Computed values

| formula | space group | case | functional | remark | result |
|---|---|---|---|---|---|
| Sc2BiO4Br | - | (101) film, about 7 Å thick (on the ordered crystal's own axes), with Se for the outermost O | HSEsol | - | E<sub>vac</sub> − E<sub>CBM</sub> 3.42 eV |
| delta-MoN | P63mc | neutral H interstitial, 32-atom cell, N-rich | GGA-PBE | doubtful: it includes the strain energy of another functional's geometry | E<sub>f</sub> 2.26 eV |
| ordered ZnS<sub>0.6</sub>Se<sub>0.4</sub>(1 0 0) surface | C2 | t<sub>film</sub> = 17.3 Å | HSEsol | - | valence band maximum below the vacuum level 6.36 eV |
| molybdomenite (lead(II) selenite) | - | (0 0 1) surface plane, t<sub>film</sub> = 12.8 Å | LDA | doubtful: it includes the strain energy of another functional's geometry | surface energy per unit area 0.25 J m⁻² |
| beryllium | P6<sub>3</sub>/mmc | neutral N in an interstitial position (N<sub>i</sub>), 36-atom supercell | SCAN | - | mean density of states in a window of roughly ±0.4 eV centred on E<sub>F</sub> 0.091 states/eV per atom |
| AgBiOCl2 | Cmcm | - | HSE06@PBE | - | calculated bandgap 2.69 eV |
| Li<sub>2</sub>VO<sub>3</sub>(0 1 0) surface | Cc | t<sub>film</sub> = 12.7 Å | GGA-PBE | - | work function φ 4.73 eV |
| Ge<sub>2</sub>Si<sub>7</sub>C<sub>3</sub> | Cm | substitutional As on the Ge site (As<sub>Ge</sub>) (4-fold site), 1 out of 6 | r²SCAN | - | energy of substitution 0.00 eV |